{"compound": "HfZrS4", "system": "neutral Hf-on-Zr antisite in a sheet, 36-atom cell", "method": "PBE", "ionization energy [eV]": 6.34}
{"compound": "LiScTaS4", "space_group": "P2/m, no. 10", "system": "Cl-on-S substitution (5-fold site), with 6.25% chlorine", "method": "rev-vdW-DF2", "density of states within about 0.4 eV of the Fermi level [states/eV per atom]": 0.248}
{"compound": "AlCo3", "space_group": "Pm-3m, no. 221", "method": "MEAM (force field)", "volume [Å³ per atom]": 11.9}
{"compound": "AgCrSeTe", "space_group": "R3m, no. 160", "system": "(11-20) surface plane, 5.6 Å slab", "method": "LDA", "mean distance to the nearest neighbour [Å]": 2.510, "distance between the film's outermost nuclei [Å]": 4.004, "shortest distance between two atoms [Å]": 2.389}
{"compound": "Mo2STe3", "space_group": "P3m1, no. 156", "system": "neutral native Te interstitial, periodic cell with 24 atoms", "method": "rev-vdW-DF2", "largest shift of a host atom [Å]": 1.174}
{"compound": "Sr2ZrTiO6", "space_group": "Fm-3m, no. 225", "method": "r2SCAN", "static dielectric constant": 176.8}
{"compound": "CaBaHfZrO6", "space_group": "Pm", "method": "PBEsol", "electron effective mass [electron masses]": 0.64}
{"compound": "BaPt5", "space_group": "P6/mmm, no. 191", "system": "La-on-Ba substitution, -1.5% equibiaxial strain parallel to (0001), La doping level 16.7%", "method": "PBE", "density of states within about 0.4 eV of the Fermi level [states/eV per atom]": 0.722}
{"compound": "ScInN2", "space_group": "P4/mmm, no. 123", "system": "(110) surface plane, 4.6 Å slab", "method": "LDA", "ionization energy [eV]": 4.02}
{"compound": "FeCoPd2", "space_group": "Pmmm, no. 47", "method": "PET-OMat-S (machine-learned potential)", "formation energy [eV per atom]": -0.01}
{"compound": "layered lithium niobite", "system": "neutral O monovacancy, periodic cell with 32 atoms", "method": "r2SCAN", "mean outward shift of the defect site's first shell of neighbours [Å]": 0.035, "largest shift of a host atom [Å]": 0.075}
{"compound": "Sc2InGa2N5", "space_group": "Imm2, no. 44", "method": "PBEsol", "electron effective mass [electron masses]": 0.35}